Computed values

| Compound | System | Method | Remark | Result |
|---|---|---|---|---|
| amorphous GaZnO_x (Ga/Zn = 1/2) | Zn atom (bonded to 4 O at 1.91 to 2.10 Å), sample 6, generated by quenching, no defect introduced | LAK on r²SCAN geometries | such values missed their lab check; a learned potential made the glass | nuclear quadrupole coupling constant C_Q of ⁶⁷Zn 18.7 MHz |
| amorphous InZnO_x (In/Zn = 1/2) | Zn atom (bonded to 5 O; 3.75 Å from the defect) at interstitial H (charge -1; as a hydroxyl; nearest metals Zn at 2.2 Å, Zn at 2.5 Å, Zn at 2.6 Å, In at 2.8 Å and In at 2.9 Å) | DFT-r2SCAN | such values missed their lab check; a learned potential made the glass; it may ionize in a larger cell; metals trap two of the electrons, and in HSE06 such forms are almost never as stable as charge +1; the sign means little, as η is near 1 | nuclear quadrupole coupling constant C_Q of ⁶⁷Zn -12.6 MHz; η (EFG) 0.96 |